First-principles data

(20-1) CsN<sub>3</sub> surface in C2/m, #12; r²SCAN+rVV10; surface energy: 0.32 J/m²
Cu<sub>2</sub>WTe<sub>4</sub> in I-42m, #121; hybrid DFT (HSE06); calculated band gap: 1.11 eV
Ti(NHMe)4, 150 °C; B3LYP-D3(BJ); reaction energy on oxide: -1.03 eV
SnS doped to 10^18.25 cm⁻³ with sodium and grown at 300 °C with the anion chemical potential a fraction 1 of the way from the anion-poor to the anion-rich limit; VASP (PBEsol with hybrid band edges); log10 of the holes per cm³: 18.45; supersaturation: -0.328 eV
Ni<sub>6</sub>InTe<sub>2</sub> in Cmcm, #63; r²SCAN+rVV10; volume: 14.9 Å³ per atom
TmScS3 in R-3; hybrid DFT (HSE06) (remark: 4f levels left out); calculated least direct gap: 3.16 eV
(100) PbAl<sub>2</sub>O<sub>4</sub> surface in Ama2, #40, against: CdTe; HSE06, with the vacuum from r²SCAN+rVV10; ionisation energy by HSE06: 6.79 eV; electron affinity by HSE06: 1.85 eV
GaSb doped to 10^19.8 cm⁻³ with zinc and grown at 695 °C with the anion chemical potential a fraction 0.9 of the way from the anion-poor to the anion-rich limit; VASP (PBEsol with hybrid band edges) (remark: in holes, at the solubility limit); log10 of the doping limit per cm³: 20.46
ZnO doped to 10^15 cm⁻³ with lithium and grown at 1050 °C with the anion chemical potential a fraction 0.87 of the way from the anion-poor to the anion-rich limit; HSE (33% exact exchange) defect energies in mass-action equations; Fermi level at 300 K: 0.439 eV; log10 of the solubility per cm³: 20.19; supersaturation: -1.39 eV
ITW-type SiGeO4 with 1 CF2 bridges; our DFT code (PBE-D4); refractive index: 1.524; static permittivity: 4.24; density: 2.61 g/cm³
Ti<sub>3</sub>Nb<sub>2</sub>Ge<sub>3</sub> in C2/m, #12; DFT (r2SCAN); density: 6.92 g/cm³; cohesive energy: 5.47 eV/atom; states at Fermi level: 0.52 per eV per atom
NaMg<sub>2</sub>Zr<sub>2</sub>C in P-3m1, #164; DFT (r2SCAN); formation energy: -0.34 eV per atom
La2Ni2Cd in P4/mbm; r²SCAN+rVV10; net magnetic moment: 0.00 μB per atom
YNpO<sub>4</sub> in R-3m, #166; DFT (r2SCAN); volume: 12.7 Å³ per atom
Cs<sub>2</sub>Cu<sub>9</sub>Te<sub>2</sub>Se<sub>5</sub> in I4mm, #107; the learned potential PET-MAD, at its own relaxed structure and not DFT's; volume in a learned potential, at its own relaxed structure: 21.52 Å³ per atom; formation energy in a learned potential, at its own relaxed structures: -0.395 eV per atom; energy above rivals in a learned potential, at its own relaxed structures: 24 meV per atom
BeSiN<sub>2</sub> in Pna2<sub>1</sub>, #33; DFT (r2SCAN); energy above competing phases: 26 meV/atom